DFT results

- Al2GaPdLa, (100)-cut slab, about 9 Å thick ({100} on the underlying tetragonal axes): DFT-PBEsol density of states within about 0.2 eV of the Fermi level 0.674 states/eV per atom